DFT results

DFT-PBEsol predicts that Sc6Ga2BC in Fm-3m has a shear modulus μ of 71 GPa and an E of 171 GPa.
DFT (r2SCAN) gives the Cr-Co-Ga compound Cr4Co7Ga3 in R-3m a shear modulus μ of 101 GPa and an E of 262 GPa.